* MgVO3 (space group Cmcm): r²SCAN+U mean on site force constant (Mg) 189 N/m, mean on site force constant (V) 606 N/m, mean on site force constant (O) 251 N/m
* ScNbIr2Bi2 (space group Pmn2_1): r2SCAN mean on site force constant (Sc) 128 N/m, mean on site force constant (Nb) 203 N/m, mean on site force constant (Ir) 200 N/m, mean on site force constant (Bi) 188 N/m
* rocksalt yttrium antimonide (space group Fm-3m): r²SCAN+rVV10 mean on site force constant (Y) 102 N/m, mean on site force constant (Sb) 112 N/m
* lithium ditungstate (space group P-1): r2SCAN mean on site force constant (Li) 59 N/m, mean on site force constant (W) 848 N/m, mean on site force constant (O) 282 N/m
* Ca4Bi6O13 (space group Amm2): r2SCAN mean on site force constant (Ca) 122 N/m, mean on site force constant (Bi) 258 N/m, mean on site force constant (O) 139 N/m
* CaInF5 (space group C2/c): r2SCAN mean on site force constant (Ca) 137 N/m, mean on site force constant (In) 371 N/m, mean on site force constant (F) 109 N/m
* YNiP (space group P63/mmc): r2SCAN mean on site force constant (Y) 112 N/m, mean on site force constant (Ni) 134 N/m, mean on site force constant (P) 167 N/m
* Ag6IrF12 (space group R-3): r2SCAN mean on site force constant (Ag) 97 N/m, mean on site force constant (Ir) 794 N/m, mean on site force constant (F) 84 N/m